Calculations on Ba3Li in Fm-3m with DFT (PBE) (remark: doubtful: it includes the strain energy of another functional's geometry) yield an energy of mixing from Ba and Li in the Im-3m structure of 133.0 meV/atom.